According to r2SCAN+SOC, SrPt3Ga2 (No. 191) (remark: doubtful) has a density of states within about 0.4 eV of the Fermi level of 0.244 states/eV per atom. At the vdW-DF-cx level, LaPtSn2 (No. 11) shows a density of states within about 0.4 eV of the Fermi level of 0.385 states/eV per atom.